{"formula": "an adatom of H on free-standing monolayer 2H-MoS2", "xc": "rev-vdW-DF2", "remark": "not checked against measurements", "ΔHf(q = 0) vs H2 gas [eV]": 1.63}
{"formula": "F on S's site in free-standing monolayer 1T-PtS2", "xc": "DFT-HSE06", "remark": "a hybrid suits the metal reservoir poorly; not checked against measurements", "formation energy of the neutral defect, referenced to F2 gas and α-S [eV]": -0.55}
{"formula": "Re_Mo–H_ad defect pair in a free-standing trigonal-prismatic (2H) MoTe2 monolayer", "xc": "rev-vdW-DF2", "remark": "the same atoms are lower as another defect; a lower bound, as the guest's own compounds aren't counted; not checked against measurements", "neutral defect formation energy under Mo-rich conditions, with Re referenced to hcp Re and H to H2 gas [eV]": 2.94, "neutral defect formation energy under Te-rich conditions, with Re referenced to hcp Re and H to H2 gas [eV]": 2.41}
{"formula": "NH on Se's site in free-standing monolayer InSe", "xc": "r²SCAN+rVV10", "remark": "not checked against measurements", "formation energy when neutral (from N2 gas, H2 gas and solid Se) [eV]": 0.68}
{"formula": "Se-substitutional S in freestanding ML 1T-ZrSe2", "xc": "rev-vdW-DF2", "remark": "a lower bound, as the guest's own compounds aren't counted; not checked against measurements", "formation enthalpy of the neutral defect, ΔHf(q = 0), Zr-rich, S chemical potential set by α-S [eV]": -2.36, "formation enthalpy of the neutral defect, ΔHf(q = 0), Se-rich, S chemical potential set by α-S [eV]": -0.42}
{"formula": "Se-substitutional Hf in freestanding ML 1T-HfSe2", "xc": "DFT-HSE06", "remark": "depends on the cell's size; the same atoms are lower as another defect; not checked against measurements", "formation energy when neutral (from hcp Hf and solid Se) [eV]": 5.39, "formation energy of the neutral defect under Hf-rich conditions [eV]": 3.06, "formation energy of the neutral defect under Se-rich conditions [eV]": 10.04}
{"formula": "N on S's site beside N on S's site in the same plane in free-standing monolayer 2H-WS2", "xc": "rev-vdW-DF2", "remark": "a lower bound, as the guest's own compounds aren't counted; not checked against measurements", "formation energy in charge state 0, W-rich conditions, with N in equilibrium with N2 gas [eV]": 0.46, "formation energy in charge state 0, S-rich conditions, with N in equilibrium with N2 gas [eV]": 2.95}
{"formula": "C_B next to an adsorbed H atom in freestanding single-layer h-BN", "xc": "r²SCAN+rVV10", "remark": "not checked against measurements", "formation energy when neutral (from graphite, H2 gas and α-B) [eV]": 3.22}
{"formula": "single N-for-Cl substitution in a free-standing monolayer of beta-ZrNCl", "xc": "DFT-HSE06", "remark": "not checked against measurements", "formation energy when neutral (from N2 gas and Cl2 gas) [eV]": 4.62}
{"formula": "Ti on Mo's site beside a vacancy of Se in free-standing monolayer 2H-MoSe2", "xc": "DFT-HSE06", "remark": "a lower bound, as the guest's own compounds aren't counted; not checked against measurements", "neutral-state formation energy at Mo-rich chemical potentials, with hexagonal close-packed titanium as the Ti source [eV]": 1.01, "neutral-state formation energy at Se-rich chemical potentials, with hexagonal close-packed titanium as the Ti source [eV]": -0.14}
{"formula": "Ge on Sn's site in free-standing monolayer SnS (puckered)", "xc": "DFT-HSE06", "remark": "not checked against measurements", "formation energy when neutral (from diamond-structure Ge and α-Sn) [eV]": 0.41}
{"formula": "hydrogen adatom on a free-standing trigonal-prismatic (2H) WTe2 monolayer", "xc": "rev-vdW-DF2", "remark": "the same atoms are lower as another defect; not checked against measurements", "ΔHf(q = 0) vs H2 gas [eV]": 1.68}
{"formula": "Sn-substitutional Ga in freestanding ML 1T-SnSe2", "xc": "r²SCAN+rVV10", "remark": "a lower bound, as the guest's own compounds aren't counted; not checked against measurements", "neutral defect formation energy under Sn-rich conditions, with μ_Ga referenced to solid Ga [eV]": 0.88, "neutral defect formation energy under Se-rich conditions, with μ_Ga referenced to solid Ga [eV]": -0.24}
{"formula": "Se_ads on the S surface of free-standing monolayer 2H-WSSe (Janus)", "xc": "DFT-HSE06", "remark": "not checked against measurements", "ΔEf (q = 0, solid Se reference) [eV]": 1.37}
{"formula": "S-substitutional C in freestanding ML 1T-HfS2", "xc": "rev-vdW-DF2", "remark": "the same atoms are lower as another defect; a lower bound, as the guest's own compounds aren't counted; not checked against measurements", "E_f (q = 0), Hf-rich, μ_C from graphite [eV]": 2.64, "E_f (q = 0), S-rich, μ_C from graphite [eV]": 5.00}
{"formula": "Ru_Pd in a penta-PdSe2 single layer without substrate", "xc": "r²SCAN+rVV10", "remark": "a lower bound, as the guest's own compounds aren't counted; not checked against measurements", "neutral-state formation energy at Se-rich chemical potentials, with hexagonal close-packed ruthenium as the Ru source [eV]": 1.21, "neutral-state formation energy at Pd-rich chemical potentials, with hexagonal close-packed ruthenium as the Ru source [eV]": 1.72}
{"formula": "cobalt adatom on a free-standing trigonal-prismatic (2H) WSe2 monolayer", "xc": "DFT-HSE06", "remark": "a hybrid suits the metal reservoir poorly; not checked against measurements", "charge-neutral formation energy, hcp Co reference [eV]": 2.62}
{"formula": "F_Se in free-standing monolayer Janus 2H-MoSSe", "xc": "rev-vdW-DF2", "remark": "not checked against measurements", "E_form (neutral, F2(g) and Se(s) reservoirs) [eV]": -0.88}
{"formula": "vanadium on Pt's site in free-standing monolayer 1T-PtSe2", "xc": "DFT-HSE06", "remark": "a hybrid suits the metal reservoir poorly; not checked against measurements", "formation energy when neutral (from bcc V and fcc Pt) [eV]": -0.73}
{"formula": "S-substitutional Se in freestanding ML 1T-SnS2", "xc": "rev-vdW-DF2", "remark": "not checked against measurements", "ΔHf for q = 0 with solid Se and α-S as reservoirs [eV]": 0.18}